Calculated properties

Stillinger-Weber (force field) predicts that ordered Cd$_{0.6}$Hg$_{0.4}$S in No. 160 (-3% [0001] uniaxial strain, lateral dimensions fixed) has an elastic strain energy of 8.403 meV per atom and a σ$_{uniaxial}$ (tensile > 0) of -3.643 GPa.
DFT (PBEsol) gives chalcopyrite CuGaTe$_{2}$ in No. 122 (+2% [100] uniaxial strain) an elastic strain energy of 1.593 meV per atom and a σ$_{uniaxial}$ (tensile > 0) of 0.973 GPa.
r2SCAN meta-GGA predicts that ordered Ga$_{0.25}$Al$_{0.75}$N in No. 115 (-3.6% isotropic strain within the (001) plane) has an elastic strain energy of 28.33 meV per atom and a mean in-plane stress σ$_{∥}$ (positive = tensile) of -12.21 GPa.
r2SCAN+D3(BJ) predicts that ordered Ga$_{0.5}$Al$_{0.5}$Se$_{0.5}$S$_{0.5}$ in No. 156 (-3% isotropic strain within the (0001) plane) has an elastic strain energy of 19.10 meV per atom and a mean in-plane stress σ$_{∥}$ (positive = tensile) of -4.556 GPa.
r2SCAN+D3(BJ)-ATM predicts that ordered Ge$_{0.5}$Si$_{2.5}$N$_{4}$ in No. 216 (+1.6% [111] uniaxial strain) has an elastic strain energy of 4.957 meV per atom and a σ$_{uniaxial}$ (tensile > 0) of 11.66 GPa.
r2SCAN meta-GGA predicts that Zn$_{2}$HgAsI$_{3}$ in No. 6 (+2.4% biaxial strain parallel to (010), zero out-of-plane strain) has an elastic strain energy of 4.514 meV per atom and a mean in-plane stress σ$_{∥}$ (positive = tensile) of 0.799 GPa.
DFT-LDA predicts that 2-MnP$_{4}$ (+2% biaxial strain parallel to (010), zero out-of-plane strain) has an elastic strain energy of 14.65 meV per atom and a mean in-plane stress σ$_{∥}$ (positive = tensile) of 8.041 GPa.
PET-OMat-S (machine-learned potential) gives Ba$_{2}$HoSbO$_{6}$ in No. 225 (-1.5% isotropic strain within the (001) plane) (remark: not the ground state) an elastic strain energy of 6.512 meV per atom and a mean in-plane stress σ$_{∥}$ (positive = tensile) of -4.688 GPa.